DFT results

TiSi2 (Fddd), randomly distributed substitutional Rh on Ti sites, c = 11.9/100 per lattice site, or 36% relative to Ti sites only; DFT-PBEsol; theoretical density: 5.08 g/cm3; volume change relative to the perfect crystal with the same number of lattice sites (uncertainty at least 0.5 percentage points): -2.2 %
solid Mn(C3HF4)(CO)5 (C3HF4 has SMILES FC(F)=[C-]C(F)F), 4 formula units per primitive cell of the P21/c molecular crystal; rev-vdW-DF2; calculated density: 2.000 g/cm3; unique-axis length: 7.738 Å; Γ-point frequency of the lowest optical branch: 29 cm⁻¹
Si/Sn co-substituted Pca2₁ ZrO2 (Si on 3.12% of cation sites, Sn on 3.12% of cation sites), zero external stress, random alloy modelled by one Zr30SiSnO64 SQS; r²SCAN+rVV10; calculated density: 5.986 g/cm3; effective polar phonon frequency: 295 cm⁻¹
a-Ru30Ta45C25, from a melt-quench simulation; DFT-PBEsol (remark: a learned potential made the glass); mass per unit volume: 14.1 g/cm3